DFT results

[r2SCAN] Rb2BaSiO4 [P2_13]: crystallographic density D_x = 4.62 g cm⁻³, E_coh = 5.09 eV/atom
[r2SCAN] LiY2CuSe4 [P2/m]: crystallographic density D_x = 5.06 g cm⁻³, energy relative to competing phases = 2 meV per atom, E_coh = 4.67 eV/atom
[r2SCAN] TlBiS2 [P63/mmc]: crystallographic density D_x = 7.27 g cm⁻³, E_coh = 3.06 eV/atom
[r2SCAN] Ni2AsTe [P-6m2]: crystallographic density D_x = 8.20 g cm⁻³, energy relative to competing phases = 87 meV per atom, E_coh = 3.80 eV/atom, electronic density of states at the Fermi level N(E_F) = 0.61 per eV per atom
[r2SCAN+rVV10] KHg2AlS4 [I-42m]: crystallographic density D_x = 5.17 g cm⁻³, energy relative to competing phases = 79 meV per atom, E_coh = 3.12 eV/atom
[r2SCAN] PtSi2 [Fm-3m]: crystallographic density D_x = 8.71 g cm⁻³, E_coh = 5.43 eV/atom, electronic density of states at the Fermi level N(E_F) = 0.246 per eV per atom
[r2SCAN+D4] Rh2Bi3I2 [R-3m]: crystallographic density D_x = 9.14 g cm⁻³, electronic density of states at the Fermi level N(E_F) = 0.64 per eV per atom
[r2SCAN] Mo2N [C2/m]: crystallographic density D_x = 9.50 g cm⁻³, energy relative to competing phases = 8 meV per atom, E_coh = 5.71 eV/atom, electronic density of states at the Fermi level N(E_F) = 0.49 per eV per atom; vs experiment: Mo2N (cubic, Fm-3m): density = 9.46 g/cm³ (298 K)
[r2SCAN+rVV10] NbS2 [Ama2]: crystallographic density D_x = 4.25 g cm⁻³, energy relative to competing phases = 16 meV per atom, E_coh = 5.52 eV/atom; vs experiment: NbS2 (phase not stated): density = 4.4 g/cm³, cohesive energy = 5.68 eV per atom
[r2SCAN] Tl2HfO3 [Cmc21]: crystallographic density D_x = 9.26 g cm⁻³, energy relative to competing phases = 143 meV per atom, E_coh = 5.28 eV/atom
[r2SCAN] ScTiCN [P4/mmm]: crystallographic density D_x = 4.59 g cm⁻³, E_coh = 6.76 eV/atom, electronic density of states at the Fermi level N(E_F) = 0.069 per eV per atom
[r2SCAN+rVV10] CsRbNi9In11 [R3m]: crystallographic density D_x = 7.25 g cm⁻³, E_coh = 3.62 eV/atom, electronic density of states at the Fermi level N(E_F) = 0.465 per eV per atom
[r2SCAN] Ga23Ge2As23 [P3m1]: crystallographic density D_x = 5.26 g cm⁻³, energy relative to competing phases = 27 meV per atom, E_coh = 3.31 eV/atom
[r2SCAN+U] Sr5V3O13 [P-3]: crystallographic density D_x = 4.15 g cm⁻³, energy relative to competing phases = -4 meV per atom
[r2SCAN] CaSmPt2 [Amm2]: crystallographic density D_x = 10.51 g cm⁻³, energy relative to competing phases = -2 meV per atom, electronic density of states at the Fermi level N(E_F) = 0.45 per eV per atom
[r2SCAN] Fe5Co9NiSi5 [P21]: crystallographic density D_x = 7.62 g cm⁻³, energy relative to competing phases = 25 meV per atom, E_coh = 5.09 eV/atom, electronic density of states at the Fermi level N(E_F) = 0.24 per eV per atom
[r2SCAN] Na2Zn3O4 [C2/c]: crystallographic density D_x = 4.61 g cm⁻³, energy relative to competing phases = 34 meV per atom, E_coh = 3.55 eV/atom
[r2SCAN+rVV10] CdIn39Bi39O [Pm]: crystallographic density D_x = 8.76 g cm⁻³, energy relative to competing phases = 38 meV per atom, E_coh = 2.62 eV/atom, electronic density of states at the Fermi level N(E_F) = 0.26 per eV per atom
[r2SCAN] YSc3O6 [Ia-3]: crystallographic density D_x = 4.21 g cm⁻³, energy relative to competing phases = 33 meV per atom, E_coh = 7.15 eV/atom
[r2SCAN+rVV10] Ti17N18 [P3m1]: crystallographic density D_x = 5.35 g cm⁻³, energy relative to competing phases = 72 meV per atom, E_coh = 6.77 eV/atom, electronic density of states at the Fermi level N(E_F) = 0.37 per eV per atom
[r2SCAN] Ti13Nb4O4N15 [P-3m1]: crystallographic density D_x = 5.76 g cm⁻³, energy relative to competing phases = 69 meV per atom, E_coh = 6.69 eV/atom, electronic density of states at the Fermi level N(E_F) = 0.37 per eV per atom
[optB86b-vdW] TaTe2I2 [C2/m]: crystallographic density D_x = 7.25 g cm⁻³, energy relative to competing phases = 57 meV per atom, electronic density of states at the Fermi level N(E_F) = 0.42 per eV per atom
[r2SCAN] Cu2HfS3 [P31c]: crystallographic density D_x = 6.21 g cm⁻³, energy relative to competing phases = -14 meV per atom, E_coh = 4.87 eV/atom
[r2SCAN+rVV10] Hf3Si4Se2 [I4/mmm]: crystallographic density D_x = 8.29 g cm⁻³, energy relative to competing phases = 58 meV per atom, E_coh = 5.86 eV/atom, electronic density of states at the Fermi level N(E_F) = 0.27 per eV per atom
[optB86b-vdW] HfSnCl2F4 [Cm]: crystallographic density D_x = 4.75 g cm⁻³, energy relative to competing phases = 120 meV per atom
[r2SCAN] BaHfSb2 [R-3m]: crystallographic density D_x = 7.20 g cm⁻³, energy relative to competing phases = 7 meV per atom, E_coh = 4.31 eV/atom, electronic density of states at the Fermi level N(E_F) = 0.17 per eV per atom
[r2SCAN+rVV10] Ta3S4 [P3m1]: crystallographic density D_x = 9.02 g cm⁻³, energy relative to competing phases = 130 meV per atom, E_coh = 6.39 eV/atom, electronic density of states at the Fermi level N(E_F) = 0.38 per eV per atom
[r2SCAN+rVV10] NaMg2AlTe4 [I-42m]: crystallographic density D_x = 3.77 g cm⁻³, energy relative to competing phases = 20 meV per atom, E_coh = 3.22 eV/atom
[r2SCAN] MgPdAu6 [Fm-3m]: crystallographic density D_x = 15.94 g cm⁻³, energy relative to competing phases = 38 meV per atom, E_coh = 3.50 eV/atom, electronic density of states at the Fermi level N(E_F) = 0.33 per eV per atom
[r2SCAN] ZrTe3O8 [Ia-3]: crystallographic density D_x = 5.41 g cm⁻³, energy relative to competing phases = -22 meV per atom, E_coh = 4.69 eV/atom
[r2SCAN+rVV10] BaRh2Sb2 [Pnma]: crystallographic density D_x = 7.95 g cm⁻³, energy relative to competing phases = -45 meV per atom, E_coh = 4.70 eV/atom, electronic density of states at the Fermi level N(E_F) = 0.27 per eV per atom
[r2SCAN+rVV10] CaCu2SiSe4 [I-42m]: crystallographic density D_x = 4.69 g cm⁻³, energy relative to competing phases = 70 meV per atom, E_coh = 4.05 eV/atom